Simulation summary

Crystal; System; Method; Remark; Oxygen K-edge XAS onset (0.25 Mb cross-section threshold) [eV]; O K-edge XAS centroid (528–548 eV) [eV]; Energy position of peak 1 of 2 in the O K-edge X-ray absorption near-edge structure [eV]; O K-edge absorption peak energy (2nd of 2 peaks) [eV]
amorphous indium zinc oxide with an atomic In:Zn ratio of 2:1; mean spectrum of 8 random O atoms, defect-free, quenched sample 7, 1 eV broadening, energy scale calibrated to ZnO's measured peak; LAK with a full core hole on r²SCAN geometries; "such values missed their lab check; a learned potential made the glass"; 531.44; 538.24; 533.4; 536.6